Computed values

In experiments on undoped TlAsTe2 (amorphous), the optical gap is 0.62 eV (300 K). We ran DFT-r2SCAN on neutral V_Te (site 2 of 2) in rhombohedral TlAsTe2 (R3m) (28-atom supercell) and found that its calculated maximum gap around the Fermi energy is 0.747 eV and its calculated energy of the lowest unoccupied state relative to the highest occupied state is 0.000 eV.
We ran DFT-HSE06 on Ti_V (site 1 of 2) in orthorhombic BaV2O6 (C222) (on 1 of 6 sublattice sites) and found that its calculated maximum gap around the Fermi energy is 2.461 eV, its calculated energy of the lowest unoccupied state relative to the highest occupied state is 2.461 eV, its total spin moment ms of the cell is 1 Bohr magnetons and its largest atomic spin magnetic moment is 0.494 Bohr magnetons.